Simulation summary

Q: What does r2SCAN+rVV10 give for tetragonal thallium monoselenide?
A: The contribution of {001} to the surface area of the equilibrium crystal shape (ECS) is 0.0 %.

Q: What does r2SCAN+rVV10 give for AuPdCs2Br6 (I4/mmm) (remark: with most of the surface rearranged)?
A: The contribution of {001} to the surface area of the equilibrium crystal shape (ECS) is 5.2 %.

Task: estimate the r2SCAN+rVV10 result for In4AsTe3 (I4/mmm).
Answer: contribution of {001} to the surface area of the equilibrium crystal shape (ECS) 8.9 %

Task: estimate the r2SCAN+rVV10 result for BiGa2P (P-4m2).
Answer: contribution of {001} to the surface area of the equilibrium crystal shape (ECS) 0.0 %

Task: estimate the r2SCAN+rVV10 result for Y5Rh2Bi (I4/mcm).
Answer: contribution of {001} to the surface area of the equilibrium crystal shape (ECS) 21.4 %

Q: What does r2SCAN give for IrCeGeO (P4/nmm)?
A: The contribution of {001} to the surface area of the equilibrium crystal shape (ECS) is 4.6 %.

Task: estimate the r2SCAN+rVV10 result for Al8Cu4Ba (I4/mmm).
Answer: contribution of {001} to the surface area of the equilibrium crystal shape (ECS) 0.9 %

Task: estimate the r2SCAN+rVV10 result for chalcopyrite AgInSe2 (I-42d).
Answer: contribution of {001} to the surface area of the equilibrium crystal shape (ECS) 0.0 %